Simulation summary

Compound & System & Functional & Remark & Result \\
\hline
non-crystalline SiO$_{2}$ bearing 4.1 fluorine atoms per nm² & etch step (*O)2SiF2 + H(g) → (*O)SiHF2 + *O• (H• breaking the Si-O back bond, from the Si side), cleaving the 1.60 Å bond of one Si at the site, initially bound to F (1.56, 1.58 Å) and O (1.60, 1.61 Å), 1.45 nm² slab cell & r²SCAN+rVV10 & not checked against measurements; one patch of a glass that a learned potential made; one site of one small amorphous model; the surface is metastable, as it has a lower form & adsorption energy of the pre-reaction complex (negative if exothermic) -0.11 eV \\
Ge(001)-(2×1):H & reaction SiH4(g) + H* → SiH3* + H2(g) (exchange with a surface group; the molecule's Si atom gives one of its own H atoms to the leaving group, and takes the surface's) at a surface Sn atom next to Ge, periodic surface cell, 2.56 nm² & HSE06-D3(BJ)//r²SCAN+rVV10 & not checked against measurements & precursor-state adsorption energy before reaction (negative = bound) -0.30 eV; reaction energy ΔE, separated reactants → separated products -0.42 eV; reaction energy from separated reactants to adsorbed products, before desorption -0.50 eV; energy required to desorb the gaseous product 0.08 eV \\
H/Si(100)-(2×1) with H-Si-Si-H dimers & etch step (*Si)2(*SiH)SiBr + HBr(g) → (*Si)(*SiH)SiBr2 + *SiH (HBr breaking the Si-Si back bond), supercell cross-section 1.18 nm² & HSE06-D3(BJ)//r²SCAN+rVV10 & not checked against measurements & adsorption energy of the pre-reaction complex (negative if exothermic) -0.25 eV; relative energy of the product (separated reactants = 0) -0.07 eV \\
β-Si3N4(0001) with 6.0 NH2 and 6.0 NH per nm² & reaction N-SiH3* + N2H4 → N-SiH2(NHNH2)* + H2 (co-reactant's ligand exchange; following N-H* + SiH3(NiPr2) → N-SiH3* + HNiPr2; the grafted Si is bonded to one NH of the surface), 1.50 nm² cell & rev-vdW-DF2//r²SCAN+rVV10 & not checked against measurements & energy of adsorption of the unreacted species (exothermic taken as negative) -0.41 eV; overall reaction energy ΔE (isolated reactants → isolated products) -0.44 eV; ΔE from infinitely separated reactants to infinitely separated products for the best of the sites tested -0.63 eV; reaction energy from isolated reactants to adsorbed products (before desorption) -0.51 eV; ΔE$_{des}$ (gaseous product) 0.07 eV \\
hydroxylated m-HfO$_{2}$($\bar{1}$11) (2.3 terminal OH nm⁻², 2.3 bridging OH nm⁻²) & reaction O-H* + SiMe3(NHSiMe3) → O-SiMe3* + SiMe3(NH2) (first ligand exchange), periodic surface cell, 1.31 nm² & rev-vdW-DF2//r²SCAN+rVV10 & not checked against measurements; a more strongly bound state lies off this path & precursor-state adsorption energy before reaction (negative = bound) -0.84 eV \\
stepped (0001) surface of 4H-SiC (bilayer step height), all other surface sites capped by H & reaction Al(CH3)3(g) → Al(CH3)2* + CH3* (dissociative adsorption; Al(CH3)2 goes to the C atom and CH3 to the Si atom) at an atom of a step's edge and a top atom bonded to it (bare C and bare Si), periodic surface cell, 2.62 nm² & HSE06-D3(BJ)//r²SCAN+rVV10 & not checked against measurements & precursor-state adsorption energy before reaction (negative = bound) -0.61 eV \\
adsorbate-free Y$_{2}$O$_{3}$(111) (bixbyite) & ligand transfer O* + SO2Cl2 → O-SO2Cl* + Cl*, which hands Cl to a top Y atom (originally bonded to 5 O), 1.94 nm^2 surface supercell & RPBE//r²SCAN+rVV10 & not checked against measurements & adsorption energy of the unreacted molecule (negative = exothermic) 0.13 eV; energy of reaction, separated reactants to product -0.84 eV \\
Ge(100)-(2×1)-H with singly H-terminated dimer atoms & reaction Ge-H* + SiH2Cl2 → Ge-SiH2Cl* + HCl (ligand exchange on a hydrogen-ended surface), periodic surface cell, 1.28 nm² & RPBE//r²SCAN+rVV10 & not checked against measurements & precursor-state adsorption energy before reaction (negative = bound) 0.26 eV; reaction energy ΔE, separated reactants → separated products 0.67 eV; reaction energy from separated reactants to adsorbed products, before desorption 0.95 eV; energy required to desorb the gaseous product -0.28 eV \\